First-principles data

Compound  Space group  Case  Theory  Remark  Result
rhombohedral GdNb₆Sn₅  #166  -  PBE+U  -  ΔH_f -0.31 eV atom⁻¹
orthorhombic Ce₂HfO₆  #71  -  GGA-PBE  -  theoretical E_gap 2.12 eV
triclinic ordered HfSnSe₀.₅S₃.₅  #1  -  GGA-PBEsol  doubtful: the gap is so narrow that the bands may be inverted  effective mass of electrons 0.51 m_e
PtPdSi2  P21/m  -  GGA-PBE  -  D(E) averaged from about 0.4 eV below to about 0.4 eV above E_F 0.259 states/eV per atom
orthorhombic Na₄TlMnO₄  #31  -  PBE+U  -  volume per atom 15.4 A^3/atom
hexagonal Y₂MnCoO₆  #187  under biaxial strain of +2% in the (112̄0) plane  r²SCAN  not the ground state  D(E) averaged from about 0.2 eV below to about 0.2 eV above E_F 0.302 states/eV per atom; electron spin polarization in an energy window around E_F -71.13 %; highest spin moment of any atom 3.182 Bohr magnetons
molybdenum(IV) telluride  -  sheet, uniaxial strain of +2.4% parallel to the shortest primitive vector  GGA-PBE  without LO-TO splitting  top zone-centre optical mode 275 cm⁻¹
trigonal Sn₃S₅Se  #156  -  GW (G0W0@PBE)  -  theoretical smallest direct gap 1.909 eV
zincite (zinc(II) oxide)  -  -  rigid-ion Morse (force field)  -  ΔE relative to P42/mnm -23.69 meV per atom
Si8C5Ge3  Cm  +2.4% uniaxial strain along [001], other dimensions held  r²SCAN  -  mean NN distance 1.999 Å; shortest Ge–neighbor distance in the first coordination shell 2.266 Å; d_max from Ge to its first coordination shell 2.366 Å
cubic ordered Si₀.₆₂₅Ge₀.₃₇₅  #215  pressure: 1 GPa  GGA-PBEsol  -  theoretical E_gap 0.36 eV
MgCdZnO3  Cm  at 12 GPa  GGA-PBEsol  doubtful  direction-averaged hole mass m_h (harmonic mean) 0.574 m_e